Crystal, Symmetry, System, Functional, Result
V₇Ti₁₆PtO₄₀, P1̄, -, r²SCAN+U, density 4.70 g/cm³; energy above competing phases 79 meV/atom
Cu₅Ba₂Si₂, Cmcm, -, DFT (r2SCAN), shear modulus 25 GPa; Young's modulus 66 GPa
Ta₄Ti₉NaNS₂₅, P1, -, DFT (r2SCAN), bulk modulus 24 GPa
In₂Tl₂AuPt₃BaK, Pm, (1 0 2) surface plane, DFT (PBEsol), surface energy 0.65 J/m2
IrNbMoO6, P42nm, "(110) surface, slab: large", "learned potential, on a structure that it relaxed and DFT didn't", "adsorption energy of H by a learned potential, on a structure that it relaxed and DFT didn't -1.24 eV; adsorption energy of S by a learned potential, on a structure that it relaxed and DFT didn't -0.87 eV; adsorption energy of H less that of S by a learned potential, on a structure that it relaxed and DFT didn't -0.37 eV"
VTi₃C₄, Pm3̄m, -, DFT (r2SCAN), energy of formation -0.86 eV/atom
Si4B4O7N4H2, P-1, -, DFT (r2SCAN), net moment 0.00 μB/atom
Cu16Zn8Si7PoTe32, P-42m, -, HSEsol, net moment 0.00 μB/atom
Cu₁₆La₇PbO₃₂, P1, -, r²SCAN+U, energy of formation -1.75 eV/atom
wurtzite-derived orthorhombic SnZnN₂, Pna2₁, -, DFT (PBEsol), net moment 0.00 μB/atom
Mn₅Si, C2/m, -, DFT (r2SCAN), shear modulus 81 GPa; Young's modulus 196 GPa
Co₂Ni₉O₁₂, C2/m, -, r²SCAN+U, energy of formation -1.18 eV/atom